Simulation summary

We ran sX-LDA on triclinic magnesium titanate in P$\bar{1}$ and found that its theoretical band gap is 5.3 eV. Experiment gives MgTiO3 (R-3) a band gap of 3.7 eV (298 K). When the point defect Ga$_{Sn}$ in tetragonal Zr$_{2}$Sn in P4/nmm (1 of 8 replaced) is calculated with r²SCAN+D3(BJ)-ATM+SOC, the density of states within about 0.4 eV of the Fermi level is 0.788 states/eV per atom. We ran GGA-PBEsol on the (110) surface of ScCuSnS3 in Cmc21 (7.2 Å film) and found that its surface energy is 0.5 J/m². We ran HSE06 hybrid DFT on rhombohedral AgCuNiSn in R$\bar{3}$m and found that its density of states within about 0.2 eV of the Fermi level is 0.302 states/eV per atom. When monoclinic Ca$_{3}$Y$_{3}$P$_{3}$Te$_{2}$S in Cm is calculated with GGA-PBEsol, the volume is 25 Å³ per atom. When the orthorhombic CaZn$_{2}$GaAl (100) surface in Imm2 (6.1 Å thick film) is calculated with r²SCAN+rVV10, the density of states within about 0.2 eV of the Fermi level is 0.524 states/eV per atom. When tetragonal AlIn$_{2}$GaN$_{4}$ in I$\bar{4}$ is calculated with GGA-PBEsol, the shear modulus (Hill average) is 78.81 GPa, the Young's modulus (Hill average) is 203.6 GPa, the energy of mixing from In3GaN4 and Al3GaN4 in the I-42m structure is 4.943 meV/atom, the Poisson's ratio (Hill average) is 0.292, the Vickers hardness (empirical estimate) is 11.90 GPa and the longitudinal speed of sound in a polycrystal is 6.626 km/s. When the tetragonal Cs$_{2}$MgBr$_{4}$ (100) surface in I4/mmm (13.4 Å thick film) is calculated with DFT-LDA, the electron affinity is 2.4 eV. We ran GGA-PBEsol on Ga substituting for Au in Pt3Au in Cmmm (1 in 8) and found that its density of states within about 0.4 eV of the Fermi level is 1.042 states/eV per atom. We ran GGA-PBEsol on CsAcTe2 in R-3m and found that its lowest optical phonon at the zone centre (negative if imaginary) is 48.07 cm⁻¹. When the tetragonal RbNaO (100) surface in P4/nmm (4.0 Å thick film) is calculated with SCAN, the electron affinity is 1.0 eV. We ran r²SCAN+rVV10 on the point defect V$_{C}$ (q = 0) in trigonal KAg$_{3}$CdC$_{6}$N$_{6}$ in P312 (34-atom simulation cell) and found that its net spin moment of the cell is 2 μB and its largest spin moment on one atom is 1.530 μB. When monoclinic SnGeTe$_{2}$ in Pm is calculated with DFT-LDA, the theoretical widest gap near the Fermi level is 0.220 eV and the theoretical gap between filled and empty levels is 0.220 eV. We ran r2SCAN meta-GGA on the point defect Au$_{Sn}$ (q = 0) (site 4 of 4) in trigonal Au$_{3}$Cu$_{5}$Sn$_{8}$ in P$\bar{3}$m1 (relative to the pure elements, supercell of 48 atoms) and found that its formation energy is 0.2 eV. When rhombohedral Sb$_{2}$Se$_{2}$Te in R3m is calculated with r²SCAN+D3(BJ), the theoretical widest gap near the Fermi level is 0.541 eV and the theoretical gap between filled and empty levels is 0.541 eV. When the (110) surface of SrLaAuGe in F-43m (5.3 Å film) is calculated with BEEF-vdW, the electron affinity is 2.9 eV.